Simulation summary

At the DFT-r2SCAN level, TiVWFeCo₈ in Cm (remark: doubtful: it includes the strain energy of another functional's geometry) shows an energy of mixing from TiVWCo9 and TiVWFe9 in the R3m structure of 20.47 meV/atom.

At the DFT-r2SCAN level, TiVWFe₅Co₄ in P1 (remark: doubtful: it includes the strain energy of another functional's geometry) shows an energy of mixing from TiVWCo9 and TiVWFe9 in the R3m structure of -34.36 meV/atom.